{"formula": "Mg2O6TiZr", "sg": "I4mm, tetragonal", "case": "P = 5 GPa", "xc": "LDA", "remark": "doubtful: it includes the strain energy of another functional's geometry", "enthalpy relative to the P4/mmm phase [meV/atom]": -240.9}